Computed values

| formula | system | functional | remark | Ga 2p core-level binding energy shift relative to the Ga average in the defect-free film [eV] |
|---|---|---|---|---|
| InGaZnO₄ (amorphous, low density, 5.53 g/cm³) | Ga atom (neighbours O at 1.84, 1.87, 1.88 and 1.92 Å; nearest metal Ga at 2.82 Å; 2.29 Å from the defect) at an O vacancy (charge +2; the missing O was bonded to 1 Ga and 3 Zn; nearest metals Ga at 2.3 Å, Zn at 2.6 Å, Zn at 3.1 Å, Zn at 3.5 Å and Ga at 3.6 Å) | HSE06 ΔSCF on r2SCAN geometries | not checked against measurements; a learned potential made the glass; without the cell's charged background, about 0.2 eV higher per unit of positive charge | 0.78 |
| amorphous Ga₂O₃ (a-Ga₂O₃) | Ga atom (neighbours O at 1.86, 1.92, 1.93 and 2.07 Å; H at 1.62 Å; nearest metal Ga at 2.95 Å; 1.62 Å from the defect) at an O vacancy holding one H (charge +1; as H on metal; the missing O was bonded to 3 Ga; nearest metals Ga at 1.7 Å, Ga at 2.0 Å, Ga at 2.0 Å, Ga at 2.9 Å and Ga at 3.1 Å) | LAK ΔSCF on r2SCAN geometries | not checked against measurements; a learned potential made the glass; without the cell's charged background, about 0.2 eV higher per unit of positive charge | 0.21 |